Simulation summary

amorphous SiO₂ with 4.1 OH/nm², reaction [C4H10O3P]* + Mo(cht)(CO)3 → [C4H10O3P]Mo(cht)(CO)2* + CO (Mo(cht)(CO)3 = tricarbonyl(cycloheptatriene)molybdenum) at a full inhibitor layer of butylphosphonic acid (bound by BuPO3H2 + OH* → PC4H10O3* + H2O; 3.4 per nm²), 1.45 nm² cell, gas at 10 Pa
functional: transition-state theory on HSE06-D3(BJ)//r2SCAN+rVV10
remark: not checked against measurements; a spectator ligand has slipped on or left its metal; an unconfirmed saddle; one patch of a glass that a learned potential made; the separated products may be too high; the slab has a lower form; with estimated vibrations
log10 of the net rate per site in s⁻¹ at 150 °C, ignoring competing reactions: -16.5
log10 of the net rate per site in s⁻¹ at 250 °C, ignoring competing reactions: -13.3
log10 of the net rate per site in s⁻¹ at 350 °C, ignoring competing reactions: -11.1

a-Si₃N₄ with 4.3 NH₂/nm² and 4.3 NH/nm², reaction N-H* + Hf(NMe2)4 → N-Hf(NMe2)3* + HNMe2 (Hf(NMe2)4 = tetrakis(dimethylamido)hafnium) at a full inhibitor layer of CF3COOH (bound by CF3COOH + NH2* → C2O2F3* + NH3; 3.4 per nm²), less one molecule per cell,, 1.16 nm² cell, gas at 10 Pa
functional: transition-state theory on rev-vdW-DF2//r2SCAN+rVV10
remark: not checked against measurements; its edge-sharing tetrahedra may be unusually reactive; one patch of a glass that a learned potential made; the slab has a lower form; with estimated vibrations
log10 of the net rate per site in s⁻¹ at 150 °C, ignoring competing reactions: -8.7
log10 of the net rate per site in s⁻¹ at 250 °C, ignoring competing reactions: -8.2
log10 of the net rate per site in s⁻¹ at 350 °C, ignoring competing reactions: -7.8